PBE gives the (100) surface plane of ordered PtGe0.5Si0.5 (Pmn21) (3.6 Å slab) a N(E) within ~0.2 eV of EF of 0.485 states/eV per atom.
PBE predicts that the (10-10) surface plane of TiCrSe2 (P-3m1) (6.4 Å slab) (remark: doubtful) has a N(E) within ~0.2 eV of EF of 0.374 states/eV per atom and a spin polarization around the Fermi energy of 21.00 %.
r2SCAN+D3(BJ)-ATM predicts that a free-standing 2D crystal of NbSnS4 (P2/m) (2-layer-thick film) has a N(E) within ~0.2 eV of EF of 0.433 states/eV per atom.
PBE gives a film with its surfaces parallel to the (111) planes of Be2B (diberyllium boride) (thickness ≈ 11 Å, Ti substituted for the outermost Be) a N(E) within ~0.2 eV of EF of 0.402 states/eV per atom, a spin polarization around the Fermi energy of 34.40 % and a maximum site-projected spin moment of 0.396 μB.
PBE predicts that Ba2PdO3 (Immm) (remark: doubtful) has a N(E) within ~0.2 eV of EF of 0.145 states/eV per atom.
PBE predicts that the (11-20) surface plane of L11 PtCo (5.4 Å slab) has a N(E) within ~0.2 eV of EF of 1.313 states/eV per atom, a spin polarization around the Fermi energy of -73.96 % and a maximum site-projected spin moment of 2.027 μB.
PBEsol gives the (0001) surface plane of hcp elemental ruthenium (6.4 Å slab) a N(E) within ~0.2 eV of EF of 0.910 states/eV per atom.
r2SCAN+D3(BJ) predicts that the (110) surface plane of ordered Ta0.5Nb0.5C (P4/mmm) (4.5 Å slab) has a N(E) within ~0.2 eV of EF of 0.373 states/eV per atom.
r2SCAN+D3(BJ) gives the (001) surface plane of ordered In0.75Ga0.25Bi (I-42m) (9.8 Å slab) (remark: doubtful) a N(E) within ~0.2 eV of EF of 0.151 states/eV per atom.
PW91 predicts that In4Sn (C2/m) has a N(E) within ~0.2 eV of EF of 0.455 states/eV per atom.
r²SCAN gives the (100) surface plane of W2Mo (Cmmm) (9.0 Å slab) (remark: doubtful) a N(E) within ~0.2 eV of EF of 0.787 states/eV per atom.
r²SCAN gives HfSiTe (hafnium silicon telluride) (P4/nmm) a N(E) within ~0.2 eV of EF of 0.229 states/eV per atom.
r2SCAN+rVV10 gives a free-standing 2D crystal of GeIn2Te4 (R3m) (1-layer slab) a N(E) within ~0.2 eV of EF of 0.218 states/eV per atom.
PBE gives VTiTaC3 (I4mm) a N(E) within ~0.2 eV of EF of 0.432 states/eV per atom.
r2SCAN+rVV10 gives the (110) surface plane of TiMoN (I41md) (7.4 Å slab) a N(E) within ~0.2 eV of EF of 0.779 states/eV per atom.
PBEsol predicts that TaTiRu2 (P4/mmm) has a N(E) within ~0.2 eV of EF of 0.775 states/eV per atom and a ⟨vF⟩ of 3.147 10⁵ m/s.
PBE predicts that the (010) surface plane of TiNbGe4 (Amm2) (9.3 Å slab) has a N(E) within ~0.2 eV of EF of 0.555 states/eV per atom.
PBEsol gives the (100) surface plane of BaAl4 (I4/mmm) (9.2 Å slab) (remark: doubtful) a N(E) within ~0.2 eV of EF of 0.476 states/eV per atom.
r2SCAN+D3(BJ) predicts that the (11-20) surface plane of SrSi2 (strontium disilicide) (R-3m) (9.7 Å slab) has a N(E) within ~0.2 eV of EF of 0.478 states/eV per atom.
r2SCAN+rVV10 predicts that the (110) surface plane of MoSi2-type Hf2Cu (4.4 Å slab) has a N(E) within ~0.2 eV of EF of 1.233 states/eV per atom.
PBEsol predicts that a film with its surfaces parallel to the (001) planes of MoSi2 (moly disilicide) (thickness ≈ 8 Å, As substituted for the outermost Si) has a N(E) within ~0.2 eV of EF of 0.684 states/eV per atom.
LDA gives NbMoSe4 (Cm) a N(E) within ~0.2 eV of EF of 0.555 states/eV per atom.
PBEsol gives a film with its surfaces parallel to the (100) planes of InSb (indium monoantimonide) (thickness ≈ 8 Å, As substituted for the outermost Sb) a N(E) within ~0.2 eV of EF of 0.498 states/eV per atom.
PBE gives the (10-10) surface plane of PtFe (R-3m) (6.3 Å slab) a N(E) within ~0.2 eV of EF of 0.975 states/eV per atom, a spin polarization around the Fermi energy of -59.88 % and a maximum site-projected spin moment of 3.148 μB.
PBE gives the (11-20) surface plane of TiWN (P3m1) (7.5 Å slab) a N(E) within ~0.2 eV of EF of 0.682 states/eV per atom.
PBE+D3(BJ) gives HfSTe (C2/m) a N(E) within ~0.2 eV of EF of 0.159 states/eV per atom.
PBEsol gives the (100) surface plane of PtCu2 (C2/m) (11.9 Å slab) a N(E) within ~0.2 eV of EF of 0.512 states/eV per atom.
r2SCAN+rVV10 predicts that the (0001) surface plane of heazlewoodite (trinickel disulphide) (14.0 Å slab) has a N(E) within ~0.2 eV of EF of 0.664 states/eV per atom.
LDA predicts that the (110) surface plane of Ta2W2Mo3 (C2/m) (13.1 Å slab) has a N(E) within ~0.2 eV of EF of 0.707 states/eV per atom.
vdW-DF2 gives a free-standing 2D crystal of orthorhombic tungsten(IV) telluride (2-layer-thick film) a N(E) within ~0.2 eV of EF of 0.190 states/eV per atom.
AM05 gives the (10-10) surface plane of NbTiN2 (P-3m1) (10.1 Å slab) a N(E) within ~0.2 eV of EF of 0.531 states/eV per atom.
PBE predicts that the (001) surface of MnFe2Co2 (C2/m) (13.6 Å film) has a N(E) within ~0.2 eV of EF of 0.982 states/eV per atom, a spin polarization around the Fermi energy of -5.98 % and a maximum site-projected spin moment of 2.882 μB.